DFT results

According to HISS, a (10-11)-oriented surface of Co2ZnSn4 in R-3m (7.2 Å thick) (remark: doubtful: it includes the strain energy of another functional's geometry) has a surface energy per unit area of 1.0 J m-2.

According to DFT-PBEsol, a (110)-oriented surface of RuCo4Si5 in P4/mmm (8.0 Å thick) has a surface energy per unit area of 1.2 J m-2.

According to r²SCAN+D3(BJ), a (10-10)-oriented surface of Al3PAs2 in P63mc (10.3 Å thick) has a surface energy per unit area of 0.9 J m-2.

At the PET-OMAD-S+D3(BJ) (machine-learned potential) level, a (010)-oriented surface of Al3As2Sb in Pmn21 (12.4 Å thick) shows a surface energy per unit area of 0.9 J m-2.

At the SevenNet-0 (machine-learned potential) level, a (100)-oriented surface of ZrMn2B2 in I4/mmm (8.4 Å thick) shows a surface energy per unit area of 2.7 J m-2.

According to DFT (r2SCAN), the (10-11) surface of MgNi6Ge6 in P6/mmm (11.4 Å film) has a surface energy per unit area of 1.1 J m-2.

At the DFT (LDA) level, a (10-10)-oriented surface of Cs2InBiI6 in R-3 (5.1 Å thick) (remark: doubtful: it includes the strain energy of another functional's geometry) shows a surface energy per unit area of 0.2 J m-2.

According to DFT-PBEsol, a (110)-oriented surface of CaMg2Cu2 in Cmc21 (8.1 Å thick) has a surface energy per unit area of 1.0 J m-2.

According to r²SCAN+rVV10, the (110) surface of Ti4WRu3 in P4/mmm (6.5 Å film) has a surface energy per unit area of 3.2 J m-2.

According to EAM (force field), a (10-10)-oriented surface of Zr2TiAl3 in P63/mmc (4.7 Å thick) has a surface energy per unit area of 1.2 J m-2.

At the DFT (LDA) level, a (11-20)-oriented surface of BaSbAs in P3m1 (14.4 Å thick) (remark: doubtful: it includes the strain energy of another functional's geometry) shows a surface energy per unit area of 0.4 J m-2.

At the DFT (r2SCAN) level, a (100)-oriented surface of BeZnSn2As4 in I-42m (11.5 Å thick) shows a surface energy per unit area of 0.9 J m-2.

At the MACE-MPA-0 (machine-learned potential) level, the (110) surface of Sc5SiS4 in I4/m (17.5 Å film) shows a surface energy per unit area of 0.8 J m-2.

According to DFT-PBEsol, a (11-20)-oriented surface of ordered Mg0.25Zn0.75Rh in R-3m (10.6 Å thick) has a surface energy per unit area of 1.9 J m-2.

According to hybrid DFT (HSE06), the (11-20) surface of BaMgBiH in P3m1 (12.0 Å film) has a surface energy per unit area of 0.6 J m-2.

At the hybrid DFT (HSE06) level, a (101)-oriented surface of Nb5Ga3 in I4/mcm (9.0 Å thick) (remark: doubtful: it includes the strain energy of another functional's geometry) shows a surface energy per unit area of 2.3 J m-2.

According to DFT-PBEsol, a (11-20)-oriented surface of IrF3 (iridium(III) fluoride) in R-3c (4.9 Å thick) has a surface energy per unit area of 1.2 J m-2.

At the DFT (r2SCAN) level, a (110)-oriented surface of TaPt8 in I4/mmm (17.7 Å thick) shows a surface energy per unit area of 1.9 J m-2.

According to HSE12+SOC, a (110)-oriented surface of Ti2TaGe in P4/mmm (7.0 Å thick) (remark: doubtful: it includes the strain energy of another functional's geometry) has a surface energy per unit area of 2.1 J m-2.

At the SCAN+rVV10 level, a (100)-oriented surface of Ca2PtO4 in Pbam (14.3 Å thick) (remark: doubtful: it includes the strain energy of another functional's geometry) shows a surface energy per unit area of 2.2 J m-2.

At the r²SCAN+SOC level, the (001) surface of TaW2Mo8 in C2/m (11.9 Å film) (remark: doubtful: it includes the strain energy of another functional's geometry) shows a surface energy per unit area of 3.5 J m-2.

According to DFT-PBEsol, a (100)-oriented surface of La3PdZn in C2/m (8.2 Å thick) has a surface energy per unit area of 1.0 J m-2.

According to MACE-MPA-0 (machine-learned potential), a (110)-oriented surface of ZrV4Ru5 in P4/mmm (4.2 Å thick) has a surface energy per unit area of 2.1 J m-2.

According to DFT-PBEsol, a (100)-oriented surface of GaAl2As3 in Pmn21 (12.1 Å thick) has a surface energy per unit area of 0.8 J m-2.